With r2SCAN ΔSCF, we obtain for a pair made of zinc incorporated on the gallium sublattice and indium incorporated on the gallium sublattice in β-Ga2O3 (charge -1, on the Ga site with 6 O at 1.94 to 2.07 Å, atom: In with 6 O at 2.09 to 2.21 Å, part of the defect) (remark: such values missed their lab check, which had only other elements) an In 3d binding energy minus that of indium substituting for gallium in charge state 0 of -0.45 eV, an initial-state component of the In 3d XPS chemical shift, referenced to indium substituting for gallium in the 0 charge state of -0.45 eV and an In 3d XPS shift due to final-state effects (referenced to indium substituting for gallium in the 0 charge state) of 0.00 eV. With r2SCAN ΔSCF on HSE06 geometries, we obtain for an In atom (bonded to 5 O at 1.96 to 2.47 Å; 5.2 Å from the defect's centre; 0.3 Å into the amorphous SiO2 from the interface) at an O vacancy with added N (charge +5; 0.9 Å into the amorphous InGaZnO4 from the interface) in a stack of amorphous SiO2 on an amorphous InGaZnO4 substrate (remark: atoms' shifts narrowly missed their lab check; one small model of the interface; includes a wider rearrangement of the stack; an unsure alignment; atoms move off their sites) an In 3d binding energy shift with respect to the same atom without the defect of 1.35 eV. Calculations on an In atom (neighbours O at 2.04, 2.05, 2.15, 2.31 and 2.34 Å; nearest metal In at 3.32 Å; 2.58 Å from the defect) at interstitial H (charge +1; as a hydroxyl; nearest metals In at 2.6 Å, In at 2.7 Å, In at 2.8 Å, In at 2.9 Å and In at 3.0 Å) in amorphous In-Zn-O with In:Zn = 2:1 with HSE06 ΔSCF on r2SCAN geometries (remark: not checked against measurements; a learned potential made the glass; without the cell's charged background, about 0.2 eV higher per unit of positive charge) yield an In 3d XPS binding energy shift vs. the mean over In atoms in the defect-free film of 0.50 eV. With HSE06 ΔSCF on r2SCAN geometries, we obtain for an In atom (with a share of the trapped electrons; neighbours O at 2.16, 2.22, 2.27 and 2.33 Å; nearest metal In at 2.83 Å; 3.34 Å from the defect) at interstitial H (charge -1; as a hydroxyl; nearest metals In at 2.5 Å, In at 2.6 Å, In at 2.8 Å, In at 2.8 Å and In at 3.0 Å) in In2O3 (amorphous) (remark: not checked against measurements; a learned potential made the glass; it may ionize in a larger cell; metals trap two of the electrons, and in HSE06 such forms are almost never as stable as charge +1; includes a lasting rearrangement of the glass; without the cell's charged background, about 0.2 eV higher per unit of positive charge) an In 3d XPS binding energy shift vs. the mean over In atoms in the defect-free film of -0.37 eV. With HSE06 ΔSCF on r2SCAN geometries, we obtain for an In atom (neighbours O at 2.02, 2.05, 2.06, 2.22 and 2.30 Å; nearest metal Zn at 2.84 Å; 3.43 Å from the defect) at an O vacancy (charge +2; the missing O was bonded to 2 In and 2 Zn; nearest metals In at 2.2 Å, Zn at 2.5 Å, Zn at 2.5 Å, Zn at 2.9 Å and Zn at 3.2 Å) in amorphous In-Ga-Zn-O (In:Ga:Zn = 5:1:6) (remark: not checked against measurements; a learned potential made the glass; includes a lasting rearrangement of the glass; without the cell's charged background, about 0.2 eV higher per unit of positive charge) an In 3d XPS binding energy shift vs. the mean over In atoms in the defect-free film of 0.26 eV. Calculations on an In atom (bonded to 4 O at 2.07 to 2.31 Å and 1 S at 2.46 Å; bonded to the added S; 1.2 Å into the amorphous InGaZnO4 from the interface) at an O vacancy with added S (charge 0; 0.3 Å into the amorphous Al2O3 from the interface) in a stack of amorphous Al2O3 on an amorphous InGaZnO4 substrate with r2SCAN ΔSCF on HSE06 geometries (remark: atoms' shifts narrowly missed their lab check; one small model of the interface; includes a wider rearrangement of the stack) yield an In 3d binding energy shift with respect to the same atom without the defect of -0.16 eV. Calculations on an In atom (neighbours O at 2.08, 2.18, 2.19, 2.21 and 2.27 Å; H at 1.91 Å; nearest metal Ga at 3.11 Å; 1.91 Å from the defect) at an O vacancy holding two H (charge 0; as two H on metals; the missing O was bonded to 4 In; nearest metals In at 2.2 Å, In at 2.2 Å, In at 2.3 Å, In at 2.4 Å and Ga at 3.7 Å) in amorphous In-Ga-O with In:Ga = 2:1 with r2SCAN ΔSCF (remark: not checked against measurements; a learned potential made the glass) yield an In 3d XPS binding energy shift vs. the mean over In atoms in the defect-free film of -0.17 eV. With r2SCAN ΔSCF, we obtain for an In atom (with a share of the trapped electrons; neighbours O at 2.05, 2.20, 2.39 and 2.41 Å; nearest metal In at 2.88 Å; 1.31 Å from the defect) at an O vacancy (charge 0; the missing O was bonded to 2 In and 2 Zn; nearest metals In at 1.3 Å, Zn at 2.1 Å, In at 2.4 Å, Zn at 3.1 Å and Zn at 3.1 Å) in amorphous In-Ga-Zn-O (In:Ga:Zn = 2:1:3) (remark: not checked against measurements; a learned potential made the glass) an In 3d XPS binding energy shift vs. the mean over In atoms in the defect-free film of -0.29 eV. With HSE06 ΔSCF on r2SCAN geometries, we obtain for a metal with a share of the trapped electrons at interstitial H (charge -1; with two electrons trapped on metals) in amorphous In-Ga-Zn-O (In:Ga:Zn = 1:3:2) (remark: not checked against measurements; a learned potential made the glass; without the cell's charged background, about 0.2 eV higher per unit of positive charge; some sites may ionize in a larger cell; some sites include a lasting rearrangement of the glass; most sites are probably less stable than at charge +1) an average In 3d binding energy shift for 27 sites occupied by In, with respect to the In average in the defect-free film of -0.51 eV, a ΔEB(In 3d) relative to the In average in the defect-free film (minimum of 27 In sites) of -1.05 eV, a maximum ΔEB(In 3d) over 27 In-occupied sites, referenced to the mean for In in the defect-free film of 0.06 eV, a mean shift in In 3d core-electron binding energy (ΔCEBE) across the 7 sites whose first coordination shell is 3 O, measured from the In average in the defect-free film of -0.59 eV, a mean shift in In 3d core-electron binding energy (ΔCEBE) across the 13 sites whose first coordination shell is 4 O, measured from the In average in the defect-free film of -0.46 eV and a mean shift in In 3d core-electron binding energy (ΔCEBE) across the 6 sites whose first coordination shell is 5 O, measured from the In average in the defect-free film of -0.50 eV. Calculations on an In atom (bonded to 4 O at 2.16 to 2.34 Å and 1 Ga at 2.77 Å; 1.9 Å from the defect's centre; 6.3 Å into the amorphous InGaZnO4 from the other interface) at an O vacancy (charge 0; 6.3 Å into the amorphous InGaZnO4 from the interface) in a stack of amorphous HfO2 on an amorphous InGaZnO4 substrate with HSE06 ΔSCF (remark: atoms' shifts narrowly missed their lab check; one small model of the interface; includes a wider rearrangement of the stack) yield an In 3d core-level shift with respect to the mean binding energy in the interior of a-InGaZnO4 without the defect of 0.01 eV. Calculations on an In atom (with a share of the trapped electrons; neighbours O at 2.18, 2.19, 2.19, 2.21 and 2.53 Å; nearest metal In at 2.86 Å; 3.7 Å from the defect) at interstitial H (charge -1; as a hydroxyl; nearest metals Ga at 2.5 Å, Ga at 2.6 Å, Ga at 2.8 Å, Ga at 3.0 Å and Ga at 3.2 Å) in amorphous In-Ga oxide (In:Ga = 1:5) with HSE06 ΔSCF on r2SCAN geometries (remark: not checked against measurements; a learned potential made the glass; metals trap two of the electrons, and in HSE06 such forms are almost never as stable as charge +1; includes a lasting rearrangement of the glass; without the cell's charged background, about 0.2 eV higher per unit of positive charge) yield an In 3d XPS binding energy shift vs. the mean over In atoms in the defect-free film of -0.37 eV. With LAK ΔSCF on r2SCAN geometries, we obtain for an In atom (with a share of the trapped electrons; neighbours O at 2.18, 2.48 and 2.50 Å; nearest metal Zn at 3.24 Å; 2.26 Å from the defect) at an O vacancy holding two H (charge 0; as one H on metal and a hydroxyl; the missing O was bonded to 3 In; nearest metals In at 2.0 Å, In at 2.2 Å, In at 2.3 Å, Zn at 3.0 Å and In at 3.2 Å) in InGaZnO4 (amorphous) (remark: not checked against measurements; a learned potential made the glass; includes a lasting rearrangement of the glass) an In 3d XPS binding energy shift vs. the mean over In atoms in the defect-free film of -0.43 eV.